Computed values

r2SCAN+rVV10 predicts that one H2 molecule on free-standing monolayer h-BN with a divacancy (physisorbed) (remark: the molecule can also react with the sheet) has a H-H bond length in the molecule of 0.745 Å, a greatest distance by which a membrane atom is displaced of 0.03 Å and a net spin magnetic moment μs of 0.00 μB.